{"formula": "BaSrCdLaTe4", "sg": "P2/m", "xc": "DFT-HSE06", "cell volume per atom [Å³/atom]": 36.1}
{"formula": "NbW2Al intermetallic", "sg": "P4/mmm, No. 123", "case": "P4/mmm ordering, 33% unlike pairs", "xc": "PET-OMat-S (machine-learned potential)", "cell volume per atom [Å³/atom]": 16.5}
{"formula": "Ta3ReS8", "sg": "P-6m2", "case": "+1.5% biaxial strain in the (0001) plane", "xc": "r2SCAN+D3(BJ)", "cell volume per atom [Å³/atom]": 19.6}
{"formula": "NiPtCuAl3 intermetallic", "sg": "Pmm2, No. 25", "xc": "PET-OMat-S (machine-learned potential)", "cell volume per atom [Å³/atom]": 16.3}
{"formula": "Nb2Ni2Zn3 intermetallic", "sg": "C2/m, No. 12", "case": "-2% [010] uniaxial strain", "xc": "DFT-r2SCAN", "cell volume per atom [Å³/atom]": 14.0}
{"formula": "RuCoSi", "sg": "P4/nmm", "xc": "DFT-PBEsol", "cell volume per atom [Å³/atom]": 11.9}
{"formula": "Al4CF6O", "sg": "R3m, No. 160", "xc": "HSE06+D3(BJ)", "cell volume per atom [Å³/atom]": 18.4}
{"formula": "CsCl-type HfNi", "xc": "DFT-HSE06", "cell volume per atom [Å³/atom]": 15.9}
{"formula": "Al2AsIn4P5", "sg": "P3m1, No. 156", "xc": "DFT-PBEsol", "cell volume per atom [Å³/atom]": 24.0}
{"formula": "silver gold oxide AgAu3O4", "sg": "P-1, No. 2", "case": "P-1 ordering, 57% unlike pairs", "xc": "DFT-r2SCAN", "cell volume per atom [Å³/atom]": 15.5}
{"formula": "sodium mercury sulfide NaHgS", "sg": "C2/m, No. 12", "xc": "DFT-HSE06", "cell volume per atom [Å³/atom]": 28.2}
{"formula": "L12 AlPt3", "case": "under biaxial strain of -2% in the (111) plane", "xc": "MEAM (force field)", "cell volume per atom [Å³/atom]": 14.2}